DFT results

Crystal, Space group, System, Functional, Result
Cd2Pt3, P-3m1, -, MS0, formation enthalpy -0.09 eV/atom
AlIn5P6, P3m1, -, M06, calculated bandgap 1.94 eV
HfAsSb, P4/nmm, -, PET-MAD-S 1.6 (machine-learned potential), GH 37.00 GPa; VRH Young's modulus 99.36 GPa; elastic tensor component C11 152.3 GPa; elastic tensor component C12 101.2 GPa; elastic tensor component C13 65.10 GPa; elastic tensor component C33 180.8 GPa
GaInO8W2, Imm2, 6 GPa, LAK, density of electronic states g(E) within roughly 0.4 eV on either side of the Fermi level 0.435 states/eV per atom